According to HSE06, the C-H pair (C_O–H_i) in monoclinic hafnium dioxide [P21/c, #14] (O site type: 3 × Hf at mean 2.08 Å, spin polarization 0 μB at q = +1 and 1 μB at q = 0) (remark: it has rearranged away from the named sites; a lower electronic state was found; one charge is never the lowest (negative U); one vibration describes it poorly; such values missed their lab check) has a Huang–Rhys S of the final charge state +1 after a vertical transition at the geometry of charge state 0 of 32, an effective phonon energy ħΩ in charge state +1, along the +1/0 configuration coordinate of 73 meV and an effective phonon energy ħΩ in charge state 0, along the +1/0 configuration coordinate of 50 meV.
At the r2SCAN-D4/SMD//B3LYP-D4 with no outer waters level, the aqueous conversion of [Cu(NH2OH)(OH)(H2O)3]⁺ (square pyramidal, doublet, ligand bound by 1 amine N, protonated at O on N) to [Cu(NH2OH)(OH)(H2O)2]⁺ (square planar, doublet, ligand bound by 1 amine N, protonated at O on N) (balanced by liquid water; ligand, in any protonation state: hydroxylamine) (remark: not checked against measurements) shows a standard Gibbs energy difference (products − reactants) at 25 °C of 10.8 kJ mol⁻¹.
At the ωB97M-V/SMD//B3LYP-D4 level, the aqueous cleavage of the Ge-O bond of Ge(OH)3-OSiH3 (a cluster model of SiGe's oxide) by NH2OH (by its O) (3 additional explicit H₂O, etchant at 1 mol L⁻¹, associative reaction path) (remark: this method missed its lab check) shows a largest free energy barrier at 25 °C measured from the reactants or any preceding minimum of 60.1 kJ mol⁻¹, a log10(k_Eyring/s⁻¹) per bond at 25 °C with 1 mol/L etchant of 2.3 and a dilute-limit log k at 25 °C (k = second-order Eyring rate constant per bond in M⁻¹ s⁻¹) of 2.3.
At the harmonic transition-state theory on RPBE//rev-vdW-DF2 level, the reaction CH3CHC* + O* → CH2CHC* + OH* on Co(0001) shows a log10 of the forward reaction rate per site in s⁻¹ at unit coverages and 200 °C of 2.0, a log10 of the forward reaction rate per site in s⁻¹ at unit coverages and 300 °C of 3.8, a log10 of the forward reaction rate per site in s⁻¹ at unit coverages and 400 °C of 5.1 and a log10 of the reverse rate coefficient in s⁻¹ per surface site at 300 °C, for unit coverages of the reacting species of 9.1.
At the B2GP-PLYP-D3(BJ)//ωB97X-D3(BJ) level, the gas-phase dissociative electron attachment e⁻ + MoOCl2 → MoOCl⁻ + Cl (remark: not checked against measurements; a ground state's spin is unsure) shows a minimum energy thermochemically required for the reaction at 0 K of 2.99 eV.
At the LAK on r2SCAN geometries level, an H atom (neighbours Ga at 1.53 Å (which has 4 O); nearest O at 2.50 and 2.63 Å) at an O vacancy holding one H (charge -1; as H on metal; the missing O was bonded to 1 In and 2 Ga; nearest metals Ga at 1.7 Å, In at 1.8 Å, Ga at 2.3 Å, Ga at 3.2 Å and Ga at 3.3 Å) in non-crystalline In–Ga–Zn oxide with [In]:[Ga]:[Zn] = 1:4:1 (remark: such values missed their lab check, which had only other elements; a learned potential made the glass; metals trap two of the electrons, and in HSE06 such forms are almost never as stable as charge +1) shows a ²H C_Q of 0.090 MHz and a quadrupolar asymmetry parameter ηQ of 0.03.
At the HSE06 on r2SCAN geometries level, an O atom (bonded to 2 Ga and 1 Zn; 3.61 Å from the defect) at interstitial H (charge +1; as a hydroxyl; nearest metals Ga at 2.4 Å, Ga at 2.4 Å, Ga at 2.7 Å, Ga at 2.8 Å and Ga at 3.2 Å) in non-crystalline In–Ga–Zn oxide with [In]:[Ga]:[Zn] = 1:2:1 (remark: such values missed their lab check; a learned potential made the glass; includes a lasting rearrangement of the glass) shows an oxygen-17 quadrupolar coupling C_Q of 5.18 MHz.
According to scalar-relativistic MP2, an isolated pair of neutral Ne and Te atoms (lowest electronic state found, spin-unrestricted) (remark: unlike r2SCAN's) has a Nα − Nβ at R = 0.3 Å of 0.00.